First-principles data

According to r2SCAN+rVV10, Cu2HgSiTe2Se2 (C2, #5) has a net moment of 0.00 μB per atom.
According to DFT-r2SCAN, ScMgMo (P4/nmm, #129) has a volume of 20.3 Å³ per atom.
According to DFT-r2SCAN, a (001)-oriented TiTaSbO6 surface (P-1, #2) (remark: may be polar) has a surface energy of 1.57 J/m².
According to DFT-r2SCAN, a (010)-oriented Ca2PtO4 surface (Cmmm, #65) has a surface energy of 1.19 J/m².
At the r2SCAN+rVV10 level, the (213) surface of La4Co (I41/amd) (no spin) shows a surface energy of 0.87 J/m².
According to vdW-DF3-opt2, Ba2RhZn (P63/mmc) has a density of 5.23 g/cm³, an energy above competing phases of -42 meV/atom and a states at Fermi level of 1.17 per eV per atom.
According to r2SCAN+rVV10, wurtz-stannite Ag2HgGeS4 (Pmn21) has a volume of 22.7 Å³ per atom.
At the DFT-r2SCAN level, SrAg2Ga (Pnma, #62) shows a density of 6.86 g/cm³, an energy above competing phases of 49 meV/atom, a cohesive energy of 2.90 eV/atom and a states at Fermi level of 0.32 per eV per atom.